Calculated properties

crystal & case & functional & result \\
\hline
ordered Al$_{0.25}$Ga$_{0.75}$Te$_{0.25}$Se$_{0.25}$S$_{0.5}$ & two-dimensional (2D) nanosheet & r2SCAN & average two-dimensional elastic modulus E$_{2D}$ 76.98 N/m; mixing energy relative to isostructural Ga$_4$TeSeS$_2$ and Al$_4$TeSeS$_2$ sheets -30.39 meV atom⁻¹ \\
Si3C5 & sheet & PET-OMAD-S (machine-learned potential) & average two-dimensional elastic modulus E$_{2D}$ 187.1 N/m \\
Al1 B1 N2 & two-dimensional (2D) nanosheet & PET-OMat-S (machine-learned potential) & average two-dimensional elastic modulus E$_{2D}$ 145.7 N/m \\
Nb1 S8 Sn3 & two-dimensional (2D) nanosheet & PBEsol & average two-dimensional elastic modulus E$_{2D}$ 60.24 N/m \\
Pb1 S2 Sn1 & two-dimensional (2D) nanosheet & r2SCAN & average two-dimensional elastic modulus E$_{2D}$ 49.85 N/m \\
Al3BP4 & sheet & PET-OMat-S+D3(BJ) (machine-learned potential) & average two-dimensional elastic modulus E$_{2D}$ 66.62 N/m \\
S1 Se1 Si1 & two-dimensional (2D) nanosheet & PET-MAD-S 1.6+D3(BJ) (machine-learned potential) & average two-dimensional elastic modulus E$_{2D}$ 92.18 N/m \\
Mo1 S1 Te1 & two-dimensional (2D) nanosheet & PBE & average two-dimensional elastic modulus E$_{2D}$ 99.70 N/m \\
Hf2 S6 Zr1 & two-dimensional (2D) nanosheet & PBE & average two-dimensional elastic modulus E$_{2D}$ 76.07 N/m \\
Al3BN4 & sheet & SevenNet-l3i5 (machine-learned potential) & average two-dimensional elastic modulus E$_{2D}$ 126.6 N/m \\
ordered In$_{0.75}$Ga$_{0.25}$Te$_{0.5}$Se$_{0.25}$S$_{0.25}$ & two-dimensional (2D) nanosheet & PBE & average two-dimensional elastic modulus E$_{2D}$ 45.70 N/m; mixing energy relative to isostructural In$_4$Te$_2$SeS and Ga$_4$Te$_2$SeS sheets 5.860 meV atom⁻¹ \\
Hf2 S5 Se1 Zr1 & two-dimensional (2D) nanosheet & PBEsol & average two-dimensional elastic modulus E$_{2D}$ 76.28 N/m \\